First-principles data

At the DFT (PBEsol) level, URuSi (Pnma) (remark: doubtful: the cells may be in different spin or electronic states, so their differences needn't come from the stated change) shows a lattice constant a of 7.385 Å, a lattice constant b of 3.767 Å and a lattice constant c of 6.989 Å.
At the DFT (r2SCAN) level, substitutional tantalum on the titanium site in orthorhombic SrTiO3 (strontium titanium trioxide) (#74) (sublattice concentration 1/6) shows a lattice constant a of 5.559 Å, a lattice constant b of 7.847 Å, a lattice constant c of 5.565 Å, a mean distance from the doped site to its 6 nearest neighbours of 1.973 Å and a change in volume per atom of 1.839 %.
At the hybrid DFT (HSE06) level, substitutional arsenic on the sulfur site in orthorhombic BaIn2S2Se2 (#66) (sublattice concentration 1/8) shows a lattice constant a of 6.739 Å, a lattice constant b of 11.36 Å, a lattice constant c of 11.22 Å, a mean distance from the doped site to its 2 nearest neighbours of 2.631 Å and a change in volume per atom of 0.728 %.
At the DFT (r2SCAN) level, orthorhombic TiSn2 (#70) shows a lattice constant a of 5.713 Å, a lattice constant b of 9.760 Å and a lattice constant c of 19.28 Å.
At the DFT (r2SCAN) level, substitutional lead on the germanium site in rhombohedral Li2BaCd2Ge2 (#166) (sublattice concentration 1/8) shows a lattice constant a of 4.636 Å, a lattice constant c of 26.38 Å, a mean distance from the doped site to its 10 nearest neighbours of 3.146 Å and a change in volume per atom of 2.227 %.
At the DFT (r2SCAN) level, substitutional tin on the indium site in rhombohedral Ti2InN (#166) (sublattice concentration 1/7) shows a lattice constant a of 3.072 Å, a lattice constant c of 21.07 Å, a mean distance from the doped site to its 12 nearest neighbours of 3.030 Å and a change in volume per atom of -0.002 %.
According to DFT (r2SCAN), rhombohedral Ag6Cu (#148) has a lattice constant a of 7.566 Å, a lattice constant c of 6.994 Å, a density of 10.21 g/cm³, a mean distance to the nearest neighbour of 2.793 Å and a shortest distance between two atoms of 2.786 Å.
According to hybrid DFT (HSE06), MgCdO2 (I-42d) has a lattice constant a of 4.845 Å and a lattice constant c of 9.441 Å.
According to DFT (r2SCAN), substitutional zinc on the aluminum site in orthorhombic CaAu2Al (#62) (sublattice concentration 1/8) has a lattice constant a of 7.554 Å, a lattice constant b of 7.119 Å, a lattice constant c of 6.059 Å, a mean distance from the doped site to its 6 nearest neighbours of 2.673 Å and a change in volume per atom of -0.272 %.
According to DFT (r2SCAN), trigonal Si20C19Br (#156) has a lattice constant a of 6.230 Å and a lattice constant c of 12.79 Å.
At the hybrid DFT (HSE06) level, substitutional chlorine on the iodine site in rhombohedral RbSr2O6I (#148) (sublattice concentration 1/4) shows a lattice constant a of 6.185 Å, a lattice constant c of 14.36 Å, a mean distance from the doped site to its 6 nearest neighbours of 1.678 Å and a change in volume per atom of -4.700 %.
According to DFT (r2SCAN), As substituting for Ge in Si4Sn3Ge (P-43m) (1 in 4) has a lattice constant a of 5.909 Å, a mean distance from the doped site to its 4 nearest neighbours of 2.502 Å and a change in volume per atom of 0.543 %.